Compound	Case	Functional	Result
(2×1)-reconstructed Si(100) surface with one H per dimer atom, of which 5.1 per nm² are then replaced with F	recoil ejection of F from the surface, outermost F coordinated to 1 Si of the surface, kicked straight out along the normal, lateral cell area 1.18 nm², 0 K	DFT-r2SCAN	pre-kick F-Si surface-attachment bond length 1.61 angstrom; Bader charge on the kicked F atom before the kick -0.85 e
α-cristobalite SiO2(101) with 4.9 F per nm²	recoil ejection of F from the surface, kick 25° from the outward normal at a random open azimuth to the F atom, which has 1 F-Si bond to the surface and is outermost, 1.63 nm² cell at 0 K	DFT-r2SCAN	pre-kick F-Si surface-attachment bond length 1.57 angstrom; Bader charge on the kicked F atom before the kick -0.83 e; average QTAIM charge of the Si atoms directly bonded to it before the impulse 3.24 e